1. Cu, (001) film, about 7 Å thick: WC D(E) averaged from about 0.2 eV below to about 0.2 eV above E<sub>F</sub> 0.365 states/eV per atom
2. GaGeTe, neutral antisite Ge on the Te sublattice in a sheet, relative to the pure elements, supercell of 24 atoms: RPBE (remark: doubtful: it includes the strain energy of another functional's geometry) defect formation energy 1.75 eV
3. WOS in Cmmm, (100) face, 6.9 Å thick: PW91 vacuum work function 5.07 eV
4. TiNb<sub>2</sub>Mo<sub>2</sub>N<sub>5</sub> in P3m1, substitutional vanadium impurity at the Mo site (site 1 of 2), 16.7% V doping: DFT (PBE) D(E) averaged from about 0.4 eV below to about 0.4 eV above E<sub>F</sub> 0.356 states/eV per atom
5. Ga<sub>3</sub>Al<sub>3</sub>As<sub>3</sub>SbP<sub>2</sub> in P31m: r2SCAN meta-GGA mean atomic volume 22.8 Å3/atom
6. BiSb<sub>3</sub>SeTe<sub>5</sub> in Cm: r2SCAN+D3(BJ) theoretical VBM–CBM gap 0.55 eV
7. Zr<sub>4</sub>Al<sub>2</sub>CN in P-3m1, substitutional B impurity at the C site, 1/4 substitution: optB88-vdW (remark: doubtful: it includes the strain energy of another functional's geometry) energy of substitution 1.28 eV
8. InBr in Cmcm, (010) face, 6.0 Å thick: HSE06 hybrid DFT VBM depth below vacuum 5.29 eV
9. ReMo₂TaS₈ in Pmm2, no. 25, Br_{S} (next to 1 Mo and 2 Ta), 1 in every 16 substituted: DFT-LDA (remark: doubtful: it includes the strain energy of another functional's geometry) energy of substitution 0.04 eV
10. HgTiN2 in P3m1: DFT (PBE) lowest zone-center optical phonon frequency (negative if imaginary) 58.69 cm-1
11. LaAgO<sub>2</sub> in R-3m, substitutional Hf impurity at the La site, 1/7 substitution: PET-OMat-S (machine-learned potential) energy of substitution -0.35 eV
12. SrInAl2As in P3m1, Sb substituting for As, 1 in 6: DFT (PBEsol) energy of substitution 0.41 eV
13. Zr<sub>3</sub>Si<sub>3</sub>N<sub>8</sub> in R3, substitutional B impurity at the Si site, 1/6 substitution: DFT (PBE) total spin magnetic moment of the cell 0.999 Bohr magnetons, largest local spin magnetic moment μ<sub>spin</sub> 0.374 Bohr magnetons
14. Y<sub>2</sub>Hf<sub>2</sub>O<sub>7</sub> in C2/m, neutral Hf vacancy defect, relative to the pure elements, supercell of 33 atoms: DFT (PBEsol) defect formation energy 17.23 eV
15. CrOCl in Pmmn, two-dimensional (2D) nanosheet, 1 monolayer: r2SCAN+rVV10 EA 4.94 eV
16. FePt<sub>2</sub>Ni<sub>4</sub> in R-3m, (11-20) face, 4.0 Å thick: DFT (PBE) vacuum work function 4.76 eV